Computed values

When neutral antisite arsenic on the yttrium sublattice in AsYZr in I4/mmm, #139 (calculated in a cell of 30 atoms) is calculated with HSE06, the DOS near EF (about ±0.4 eV) is 0.648 states/eV per atom.
We ran HSE12s on MnNbRuTi in P4mm, #99 and found that its DOS near EF (about ±0.4 eV) is 0.237 states/eV per atom.
We ran mBEEF on germanium on the gallium site in GaIr3Y2 in R-3m, #166 (1 out of 4) and found that its DOS near EF (about ±0.4 eV) is 0.601 states/eV per atom.
When a (110)-oriented HgSSeZn surface in P222_1, #17 (12.2 Å thick film) is calculated with PBEsol, the IP is 5.6 eV.
When neutral antisite niobium on the gallium sublattice in AlGaNb6 in Pm-3, #200 (calculated in a cell of 32 atoms) is calculated with r2SCAN, the average outward displacement of the defect's nearest neighbors is 0.019 Å and the maximum host-atom displacement is 0.044 Å.
When K3NaNb4O12 in Im-3m, #229 is calculated with HSE06 (remark: doubtful: the cell and its end members may not have kept one structure), the formation energy referenced to the Pm-3m phases of KNbO3 and NaNbO3 is 1.185 meV/atom.
We ran HISS+SOC on a (110)-oriented BaBiHgNa surface in F-43m, #216 (11.3 Å thick film) and found that its calculated lowest direct bandgap is 0.861 eV.
When a (11-20)-oriented As2BGa surface in P3m1, #156 (3.7 Å thick film) is calculated with r2SCAN, the CBM depth below vacuum is 4.1 eV.
When Mg2NbPd3 in P4/mmm, #123 is calculated with LDA (remark: doubtful: it includes the strain energy of another functional's geometry), the enthalpy of formation is -0.6 eV/atom.
When the (11-20) surface of Fe5Si in P-3m1 (7.9 Å film) is calculated with PET-OMat-S (machine-learned potential), the γ_surf is 2.3 J/m2.
When AgLi5S6Se2V2 in Cm, #8 is calculated with r2SCAN, the direction-averaged hole mass mh (harmonic mean) is 1.670 mₑ, the median optical transition energy is 4.896 eV and the formation energy referenced to the R3m phases of Ag3VS3Se and Li3VS3Se is -5.796 meV/atom.
When a (11-20)-oriented Co2NiRu surface in P-6m2, #187 (3.8 Å thick film) is calculated with HSE06 (remark: doubtful: the run may have ended in a false, metastable or unconverged electronic or spin state), the E_vac − EF is 4.2 eV.
When antimony on the arsenic site in AsBr2Ca3Cl in P4/mmm, #123 (1 out of 4) is calculated with SCAN+rVV10 (remark: doubtful: it includes the strain energy of another functional's geometry), the energy of substitution is 1.0 eV.
When Ir4Pb3Sn in Imm2, #44 is calculated with BEEF-vdW, the cell volume per atom is 22 Å³/atom.
We ran HSEsol on Rh3S8 in R-3 and found that its DOS near EF (about ±0.4 eV) is 0.259 states/eV per atom.
When Co4Ni4Pt5 in I4/m, #87 is calculated with MACE-MPA-0 (machine-learned potential), the Hill-averaged shear modulus GH is 89.39 GPa, the Young's modulus (Voigt–Reuss–Hill average) is 236.6 GPa, the elastic constant C11 is 312.0 GPa, the elastic constant C12 is 172.8 GPa, the elastic constant C13 is 186.6 GPa and the elastic constant C33 is 295.8 GPa.